{"formula": "Ba2IrAu", "sg": "No. 160", "xc": "LDA", "DOS within ~0.2 eV of EF [states/eV per atom]": 0.722, "average electron speed at the Fermi level [10⁵ m/s]": 2.295}
{"formula": "TiNi2", "sg": "No. 227", "case": "constrained to the TiMo2 lattice", "xc": "vdW-DF-C09", "DOS within ~0.2 eV of EF [states/eV per atom]": 1.697, "spin polarization P close to the Fermi level [%]": 41.09, "maximum spin magnetic moment on a single atom [Bohr magnetons]": 0.705}